DFT-PBEsol predicts that N solute at the (101̄3)[12̄10] symmetrical tilt grain boundary in hcp Ru (one solute atom per 0.67 nm²) (remark: the same calculation in r2SCAN missed its lab check) has a lowest segregation energy, referenced to an interstitial site in bulk Ru (negative values favour segregation) of -1.34 eV.